Calculated properties

compound & space group & method & result \\
\hline
orthorhombic CaTmCuSe$_{3}$ & Cmcm & r2SCAN & energy offset between the first and second valence bands 0.00 eV \\
hexagonal Sc$_{2}$Zn$_{6}$Sn$_{3}$ & P$\bar{6}$2m & r2SCAN & modulus of rigidity (G) 26.8 GPa; tensile modulus 71.9 GPa; Poisson's ratio (μ) 0.34; density 6.53 g/cc; inverse volume compressibility 75.0 GPa; universal anisotropy 0.72 \\
tetragonal Ta$_{5}$Ga$_{2}$Si & I4/mcm & r2SCAN & lightness in the CIE L*a*b* color space 75; CIELAB a* 0.00; b* (CIELAB color) 3; C* (CIELAB color) 3 \\
CaRh2Sb2 & P4/nmm & r2SCAN & magnetic moment 0.0 μ_B/atom \\
Zr2Rh5InB2 & P4/mbm & r2SCAN & real relative permittivity (n² − k²) at 633 nm 1.8; imaginary permittivity ε″ at 633 nm 22 \\
K2LaPrO4 & P2/m & r2SCAN & electron effective mass m* 0.81 m_0 \\
rhombohedral CaMgIn$_{4}$S$_{8}$ & R3m & r2SCAN shifted to the HSE06 gap & long-wavelength limit of the optical refractive index n$_{∞}$ 2.44; high-frequency dielectric constant ε$_{∞}$ 5.94; n(589 nm) 2.67; birefringence in the long-wavelength limit 0.024; birefringence at 589 nm 0.022; threshold energy for direct absorption of 1 per micrometer 1.93 eV \\
orthorhombic TaVMo$_{2}$B$_{4}$ & Amm2 & r2SCAN & ε$_{2}$^inter(0.5 eV) 56; ε$_{2}$^inter(0.75 eV) 46; ε$_{2}$^inter(1 eV) 32; ε$_{2}$^inter(1.25 eV) 28; ε$_{2}$^inter(1.5 eV) 27; ε$_{2}$^inter(2 eV) 19 \\